Within ωB97M-V/C-PCM//B3LYP-D4, the aqueous cleavage of the Si-O bond of Si(OSi(OH)3)2(OH)-OSi(OH)3 (a cluster model of SiO2) by HF2⁻ (microsolvated by 3 extra waters, 1 mol/L etchant, associative route) (remark: this method missed its lab check) is found to have a Gibbs energy barrier at 25 °C (largest rise from the reactants or any minimum reached first) of 53.0 kJ/mol and a log10 of the Eyring rate per bond in s⁻¹ (25 °C, 1 mol/L of etchant) of 3.5.